formula & space group & case & theory & remark & result & measured \\
\hline
Cs2Na2ZrS3Se & P1 & - & HSE06 hybrid DFT & - & calculated smallest direct gap 4.030 eV & - \\
K2NiF4-type Ca2SiO4 & I4/mmm & +1.5% shear strain between [001] and [100] & HSE06 hybrid DFT & - & calculated smallest direct gap 6.951 eV; energy relative to the unstrained cell 0.829 meV/atom; shear stress 1.676 GPa & - \\
Au3 Bi2 K1 Rb2 & No. 166 & - & vdW-DF-cx & - & calculated smallest direct gap 1.120 eV & - \\
Ba2NF & R-3m & at 8 GPa & DD-RSH-CAM & - & calculated smallest direct gap 2.237 eV & - \\
Cl5 F3 Pd2 & No. 8 & - & DFT (PBEsol) & doubtful: the gap is so narrow that the bands may be crossed or inverted & calculated smallest direct gap 0.137 eV & - \\
barium metatantalate & No. 162 & biaxial ε$_∥$ = +0.8%, (0001) plane & DD-r2SCANH & - & calculated smallest direct gap 6.948 eV & unstrained BaTa2O6 (tetragonal, P4/mbm): band gap 3.8 eV \\
Mg1 Pb5 Te7 Zn1 & No. 160 & same cell size and shape as MgCd$_5$ZnTe$_7$ & HSEsol & - & calculated smallest direct gap 0.939 eV & - \\
radium telluride & No. 225 & - & r2SCAN+rVV10 & - & calculated smallest direct gap 2.377 eV & - \\